Computed values

DD-r²SCAN run on monoclinic HfO2 (P21/c), Sr on Hf's site next to interstitial H, net spin 0 μB at charge +1 and 1 μB at charge 0 (remark: one charge is never the lowest (negative U); such values missed their lab check) finished: vertical emission energy if radiative (electron capture at charge +1) = 0.90 eV
HISS run on α-quartz SiO2 (#154), Ir_Si, net spin moment: 0 μB for charge +1, 1 μB for charge 0, metastable defect configuration for charge 0 (remark: such values missed their lab check) finished: vertical emission energy if radiative (electron capture at charge +1) = 4.40 eV, vertical photoionization energy (electron release from charge 0) = 7.40 eV, vertical emission energy if radiative (hole capture at charge 0) = 1.58 eV, vertical photoionization energy (hole release from charge +1) = 4.58 eV
DD-r²SCAN run on 4H-SiC (P63mc), Pt on Si's site, on the hexagonal site of Si, net spin 2 μB at charge 0 and 3 μB at charge -1 (remark: the spin is unsure; such values missed their lab check) finished: vertical emission energy if radiative (electron capture at charge 0) = 1.39 eV, vertical photoionization energy (electron release from charge -1) = 1.98 eV, vertical emission energy if radiative (hole capture at charge -1) = 1.52 eV, vertical photoionization energy (hole release from charge 0) = 2.11 eV
HISS run on baddeleyite (ZrO2), V_O, O site with 3 Zr ligands, mean bond length 2.09 Å, net spin moment 1 μB when the charge is +1 and 0 μB when it is 0, metastable geometry at charge 0 (remark: the host also self-traps holes; such values missed their lab check) finished: vertical emission energy if radiative (hole capture at charge 0) = 3.78 eV, vertical photoionization energy (hole release from charge +1) = 5.72 eV
DD-r²SCAN run on diamond cubic Si, Os_i, total magnetic moment 1 μB for q = +1 and 2 μB for q = 0 (remark: such values missed their lab check) finished: vertical emission energy if radiative (electron capture at charge +1) = 0.83 eV, vertical photoionization energy (electron release from charge 0) = 0.87 eV, vertical emission energy if radiative (hole capture at charge 0) = 0.27 eV, vertical photoionization energy (hole release from charge +1) = 0.32 eV
r2SCAN run on β-Si3N4 (P63/m), N on Si's site, net spin 1 μB at charge +2 and 0 μB at charge +1 (remark: a lower electronic state was found; one charge would lose its carrier to a band; such energies were too low in their lab check) finished: vertical emission energy if radiative (electron capture at charge +2) = 3.99 eV, vertical photoionization energy (hole release from charge +2) = 1.00 eV
HSE06 run on α-Al2O3 (R-3c), Ru on Al's site, net spin 1 μB at charge 0 and 0 μB at charge -1 (remark: such energies were too low in their lab check) finished: vertical emission energy if radiative (electron capture at charge 0) = 2.69 eV, vertical photoionization energy (electron release from charge -1) = 4.85 eV, vertical emission energy if radiative (hole capture at charge -1) = 3.26 eV, vertical photoionization energy (hole release from charge 0) = 5.43 eV
DD-r²SCAN run on wurtzite GaN (#186), Ni_i, total magnetic moment 1 μB for q = +1 and 0 μB for q = 0 (remark: such values missed their lab check) finished: vertical emission energy if radiative (electron capture at charge +1) = 0.25 eV, vertical photoionization energy (electron release from charge 0) = 1.94 eV, vertical emission energy if radiative (hole capture at charge 0) = 1.75 eV, vertical photoionization energy (hole release from charge +1) = 3.44 eV
HSE06 run on wurtzite AlN, nearest-neighbor Y_Al–V_Al pair, net spin moment: 2 μB for charge -1, 1 μB for charge -2, metastable defect configuration for charge -1 (remark: such energies were too low in their lab check) finished: vertical emission energy if radiative (electron capture at charge -1) = 2.63 eV, vertical photoionization energy (electron release from charge -2) = 4.07 eV, vertical emission energy if radiative (hole capture at charge -2) = 1.52 eV, vertical photoionization energy (hole release from charge -1) = 2.96 eV